Computed values

We ran HSE06 ΔSCF on r2SCAN geometries on an O atom (of a hydroxyl; neighbours In at 2.11 Å (which has 4 O), In at 2.13 Å (5 O); H at 0.964 Å; 0.96 Å from the defect) at an O vacancy holding two H (charge +2; as one H on metal and a hydroxyl; the missing O was bonded to 2 In and 2 Zn; nearest metals In at 2.0 Å, In at 2.2 Å, Zn at 2.2 Å, Zn at 2.3 Å and Ga at 3.4 Å) in reduced-density amorphous InGaZnO₄ (ρ = 5.24 g cm⁻³) (remark: a learned potential made the glass; without the cell's charged background, about 0.2 eV higher per unit of positive charge) and found that its ΔE_B(O 1s) with respect to the pristine-film O average is 1.50 eV.

We ran DFT (LDA) on the polar Pca2₁ phase of Hf₀.₅Zr₀.₅O₂ with 6.25 cat.% Ti ((001) thin film, in-plane biaxial strain +2%, one Hf₁₅Zr₁₅Ti₂O₆₄ quasirandom supercell, homogeneous ferroelectric switching along the polar/spacer layer-exchange path) (remark: the same calculation in r2SCAN+rVV10 missed its lab check; real films switch at far lower fields) and found that its ideal coercive field from the steepest point of the switching energy profile, forward is 31.0 MV/cm and its intrinsic coercive field from the maximum slope of the switching path, backward is 34.6 MV/cm.

We ran HSE06-D3(BJ)//r2SCAN+rVV10 on the reaction SnCl4(g) → SnCl3* + Cl* (dissociative adsorption) at neighbouring atoms of two dimers in one row (bare Ge and bare Ge) on otherwise H-saturated Si(001)(2×1) (A = 2.36 nm² per surface cell) (remark: not checked against measurements) and found that its E(product) − E(separated reactants) is -3.09 eV.

When the band of the bend of GeH bonded to three Ge (4 modes per cell) at the reacting site after the step SiH4(g) → SiH3* + H* (at two bonded surface atoms (bare Ge and bare Ge)) on otherwise hydrogen-terminated Ge(110) surface (in-plane cell area of 1.4 nm²) is calculated with rev-vdW-DF2 (remark: not checked against measurements; the product may have lower forms), the integrated IR absorption intensity per cell, polarised along the surface normal is 3.3 km/mol.

When Heusler LiRhGa₂ is calculated with r2SCAN with spin–orbit coupling (remark: not checked against measurements), the S_F, summed over both spins is 37.0 Å⁻², the average Fermi velocity is 9.49 ×10⁵ m/s and the g(E_F), electronic density of states per atom at the Fermi level is 0.342 states/(eV atom).

When silicon on the calcium site (Si_{Ca}) in fluorite CaF₂ (Δμ_i = 0 for all elements, relative to the elemental phases) is calculated with r2SCAN with HSE06 band edges (remark: not checked against measurements), the defect formation energy with E_F halfway between the VBM and CBM is 4.64 eV and the defect charge state q (E_F at midgap) is 2 e.

When gaseous GeCl2(NHMe) (name: dichloro(methylamido)germanium) is calculated with ωB97M-V//ωB97X-D3(BJ) (remark: not checked against measurements), the IP_ad is 7.48 eV.

When the aqueous [MnCl(H₂O)₅]⁺ ion (oct., spin mult. 6) is calculated with B3LYP-D4/C-PCM with no outer waters, the bond length r(O-H) at the H bearing the most positive charge is 0.971 Å, the vibrational zero-point energy is 315.5 kJ/mol and the Mn coordination number is 6.

We ran RPBE on r2SCAN+rVV10 geometries on single Nb atom on a pristine graphene monolayer without a substrate (remark: not checked against measurements; assumes that the spin changes freely) and found that its energy barrier for passing through the monolayer from the landing site is 6.16 eV.

We ran PBEsol on HSE06 geometries on Na on Ga's site in β-Ga2O3 in C2/m (charge -1, spin 1/2, on the Ga site with 6 O at a mean 2.00 Å, about C1 symmetry, nucleus: O with 2 Ga at 1.90 to 2.05 Å and 1 Na at 2.28 Å, with the most spin) and found that its isotropic part of the ¹⁷O hyperfine tensor is -24.7 MHz, its oxygen-17 anisotropic hyperfine constant b, defined by A∥ = a + 2b is -81.7 MHz, its ¹⁷O quadrupole coupling constant is -7.33 MHz and its Voronoi spin population of the atom is 0.564 electrons.

When an O vacancy in amorphous In-Ga oxide (In:Ga = 2:1) (180-atom sample no. 6) is calculated with DD-PBE0 (remark: a learned potential made the glass; not checked against measurements; corrected for the glass's own relaxation), the (+2/0) charge transition level below the conduction band minimum, between the most stable site of each charge state is -0.14 eV.

We ran r2SCAN ΔSCF on r2SCAN+rVV10 geometries on a B atom (bonded to 4 H and B) of intact adsorbed B2H6 on bare NiSi(010), in the setting Pnma, whose b is the shortest axis (coverage 0.89 per nm²) (remark: not checked against measurements; the thin slab distorts; the surface is metastable, as it has a lower form; at best metastable, as a reacted form is lower; a bond of the surface opens) and found that its B 1s core-level shift relative to B bonded to 4 H and one B in gas-phase B₂H₆ after adding the work function of the adsorbate-free surface is -2.99 eV, its initial-state contribution to the B 1s core-level shift relative to B bonded to 4 H and B in gas-phase B₂H₆ (work function of the adsorbate-free surface added) is 0.19 eV and its final-state contribution to the B 1s core-level shift relative to B bonded to 4 H and B in gas-phase B₂H₆ after adding the work function of the adsorbate-free surface is -3.18 eV.

We ran RPBE + transition-state theory with r2SCAN vibrations on the Cu adatom on fcc Cu(210) (ideal cut) (remark: the same calculation in r2SCAN missed its lab check; this ideal face wouldn't be stable in equilibrium) and found that its log10 D_defect (cm²/s) at 300 °C, ∥ [001] is -6.8.

When the O-doped coincidence interface between Ru(0001) and Ti(0001) (area per solute 1.01 nm², surface cell ratio 16:13, relative rotation 13.9°, residual Ti strain 2.2% / 2.2%) is calculated with DFT-r2SCAN (remark: this method missed its lab check; an idealized interface, with no sites tried inside the Ti; a lower structure may exist; the conductor would break within itself first), the effect of solute on work of separation, per solute atom, Rice-Wang (positive = cohesion-enhancing, negative = embrittling), Ti-side fracture surface carrying the solute is -1.30 eV and the change in work of separation per unit area (solute on the Ti fracture surface) is -0.21 J/m².

When a Cl atom (bonded to Ti; Cl-Ti 2.17 Å) of intact adsorbed TiCl4 on F-terminated amorphous Al₂O₃ (7.2 F nm⁻²) (θ = 0.90 nm⁻²) is calculated with HSE06 ΔSCF on r2SCAN+rVV10 geometries (remark: not checked against measurements; one small patch, and a learned potential made the glass; the surface is metastable, as it has a lower form; partly dissociated, with a bond stretched by over 18%; a bond of the surface opens), the Cl 2p3/2 CLS vs. Ti-bonded Cl in gas-phase TiCl₄ is -0.83 eV.

When an N atom (in C8H21N2Si; bonded to 2 C and Si, and to Si of the surface; one of 2 alike) of reacted SiH2(NEt2)2 (split into C8H21N2Si (on Co and Si) and H (on Co)) on (111)-oriented CoSi₂ with a bare surface ending in the atomic planes Si, Co, Si (θ = 0.91 nm⁻²) is calculated with r2SCAN ΔSCF on r2SCAN+rVV10 geometries (remark: its lab check passed, but had no case like this; other products may be lower), the N 1s XPS peak position on a Fermi-referenced binding-energy scale calibrated with one measured line is 399.35 eV.